* TeO3 [R-3c], +3% uniaxial strain along [0001], other dimensions held: DFT (r2SCAN) mean nearest-neighbor separation 1.930 angstrom, shortest bond length from Te to its first coordination sphere 1.930 angstrom, maximum first-shell bond length around tellurium 1.930 angstrom
* orthorhombic HfTi₂Fe₃Al₆ [Imm2, No. 44]: DFT (r2SCAN) average volume per atom 13.8 Å³/atom
* tetragonal BaCaTe₂ [P4/mmm, No. 123]: DFT (PBEsol) average volume per atom 37.1 Å³/atom
* orthorhombic MgZnO₂ [Pmc2₁, No. 26]: DFT (PBEsol) average volume per atom 11.8 Å³/atom